Calculated properties

1. Pd10CdGaAs2 (Pmmm): GGA-PBEsol (remark: doubtful: the average over energy may be far from the value at the Fermi level itself, and can even change the other way) average DOS within approximately ±0.4 eV of the Fermi level 0.335 states/eV per atom
2. Rb3LaCl6 (C2/m), (010) surface, 16.0 Å film: HSE mean distance to the closest neighbouring atom 2.919 Å, distance between the top and bottom atomic planes of the slab 15.07 Å, smallest interatomic separation 2.698 Å
3. CrCo3, (0001) film, about 8 Å thick, with Ni for the outermost Co: GGA-PBEsol (remark: doubtful) work function φ 5.24 eV
4. YScIr (Pnma), (001) surface, 17.1 Å film: vdW-DF-C09 work function φ 2.37 eV
5. Y5P4S (I4/m), (100) surface, 8.8 Å film: r²SCAN work function φ 3.34 eV
6. Sr3MnNi2O9 (P-3m1): HSE (remark: doubtful: it includes the strain energy of another functional's geometry) formation energy from the elements -1.74 eV/atom
7. Ba2Pt5Ga4 (Fmmm), cadmium substituting for gallium, 1 in every 12 substituted: r²SCAN+SOC average DOS within approximately ±0.4 eV of the Fermi level 0.362 states/eV per atom
8. Fe3Ge(110) surface (Fm-3m), 6.0 Å thick film: r²SCAN work function φ 4.63 eV
9. SC16 gallium(III) arsenide, lead substituting for gallium, 1 in every 16 substituted: r²SCAN substitutional energy 1.27 eV
10. HfTiZnGa(100) surface (I-4m2), 8.2 Å thick film: GGA-PBEsol calculated electronic band gap 0.00 eV
11. NbNi2 (Fd-3m), aluminum substituting for nickel, 1 in every 16 substituted: PBEsol+DMFT largest lasting magnetic moment of any d shell in the paramagnetic regime 0.314 μB, maximum instantaneous local moment of a d shell 1.782 μB
12. Hf2Zn2Ga(110) surface (Cmmm), 8.0 Å thick film: LDA work function φ 4.03 eV
13. RbAuI4O12 (C2), molybdenum substituting for iodine (site 1 of 2), 1 in every 8 substituted: GGA-PBEsol net spin magnetic moment per cell 1 μB, largest single-site spin moment (m_max) 0.369 μB
14. Nb2Cr3Al (R-3m), neutral niobium vacancy, pure-element reservoirs, 24-atom supercell: r²SCAN+rVV10 formation enthalpy 5.15 eV
15. RhAuCuZn (F-43m): rMS-RPBEl average DOS within approximately ±0.2 eV of the Fermi level 0.216 states/eV per atom, ⟨v_F⟩ 8.086 10⁵ m/s
16. tungsten diarsenide (C2/m), vanadium substituting for tungsten, 1 in every 12 substituted: TM (remark: doubtful: it includes the strain energy of another functional's geometry) substitutional energy -1.16 eV